Calculated properties

formula & symmetry & system & functional & remark & result \\
\hline
diamond cubic silicon & - & substitutional carbon impurity paired with a substitutional tin impurity (CSi–SnSi) & DFT-HSE06 & - & total magnetic moment in charge state 0 0 μ_B \\
rutile GeO2 & P42/mnm & F on O's site next to a vacancy of Ge & DFT-HSE06 & F_O–v_Ge(+2) can rearrange into a lower defect; the host may rearrange around F_O–v_Ge(+2); a lower state of F_O–v_Ge(+2) may be missing; F_O–v_Ge can rearrange into a lower defect & total magnetic moment in charge state +2 1 μ_B \\
C & Fd-3m & Sn on C's site next to interstitial C & DFT-HSE06 & Sn_C–C_i(0) may not be converged; another spin is within 0.1 eV & total magnetic moment in charge state 0 0 μ_B \\
wurtzite gallium(III) nitride & - & beryllium substitutional on gallium paired with a cadmium substitutional on gallium (BeGa–CdGa) & DFT-HSE06 & the host may rearrange around Be_Ga–Cd_Ga(+1) & total magnetic moment in charge state +1 1 μ_B \\
β-gallium(III) oxide & C2/m, #12 & carbon substitutional on oxygen paired with a tin substitutional on gallium (CO–SnGa) & DFT-HSE06 & - & total magnetic moment in charge state +1 0 μ_B; total magnetic moment in charge state -1 0 μ_B \\
zinc-blende AlAs & F-43m & Be on Al's site next to Be on Al's site & DFT-HSE06 & - & total magnetic moment in charge state 0 0 μ_B; total magnetic moment in charge state -1 1 μ_B; total magnetic moment in charge state -2 0 μ_B \\
polar orthorhombic hafnia & Pca2_1, #29 & scandium substitutional on hafnium (ScHf) & DFT-HSE06 & - & total magnetic moment in charge state 0 1 μ_B; total magnetic moment in charge state -1 0 μ_B \\
m-zirconium dioxide & - & fluorine substitutional on oxygen paired with a strontium substitutional on zirconium (FO–SrZr) & DFT-HSE06 & - & total magnetic moment in charge state -1 0 μ_B \\
ZB gallium(III) arsenide & - & beryllium substitutional on gallium paired with a copper substitutional on gallium (BeGa–CuGa) & DFT-HSE06 & - & total magnetic moment in charge state 0 1 μ_B; total magnetic moment in charge state -1 2 μ_B; total magnetic moment in charge state -2 1 μ_B; total magnetic moment in charge state -3 0 μ_B \\
CuAu-I ordered InGaAs2 & P-4m2, #115 & tellurium substitutional on arsenic paired with a missing arsenic atom (TeAs–VAs), ordered alloy phase & DFT-HSE06 & - & total magnetic moment in charge state +2 0 μ_B; total magnetic moment in charge state 0 0 μ_B \\
zirconium orthosilicate (ZrSiO4) & I4_1/amd, #141 & phosphorus substitutional on silicon paired with a missing silicon atom (PSi–VSi) & DFT-HSE06 & P_Si–v_Si can rearrange into a lower defect & total magnetic moment in charge state 0 1 μ_B; total magnetic moment in charge state -3 0 μ_B \\
4H-silicon carbide & - & carbon-on-silicon antisite defect paired with a nitrogen interstitial defect (C_{Si}–N_{i}) & DFT-HSE06 & the host may rearrange around C_Si–N_i(+3); C_Si–N_i can rearrange into a lower defect & total magnetic moment in charge state +3 0 μ_B \\
HZO (HfZrO4) & Pc, #7 & aluminum substitutional on zirconium paired with a scandium substitutional on hafnium (AlZr–ScHf), ordered alloy phase & DFT-HSE06 & Al_Zr–Sc_Hf(+2) can rearrange into a lower defect; the host may rearrange around Al_Zr–Sc_Hf(+2); Al_Zr–Sc_Hf can rearrange into a lower defect & total magnetic moment in charge state +2 2 μ_B \\
wurtzite zinc(II) oxide & P6_3mc, #186 & sodium substitutional on zinc (NaZn) & DFT-HSE06 & a level of Na_Zn may be missing & total magnetic moment in charge state -1 0 μ_B \\
hexagonal La2O3 & P-3m1 & vacancy of La next to interstitial H & DFT-HSE06 & the host may rearrange around v_La–H_i(+1) & total magnetic moment in charge state +1 1 μ_B \\
2H-tungsten diselenide & P6_3/mmc, #194 & tungsten divacancy (VW–VW) & DFT-HSE06 & the host may rearrange around v_W–v_W(-1); another spin is within 0.1 eV & total magnetic moment in charge state -1 1 μ_B \\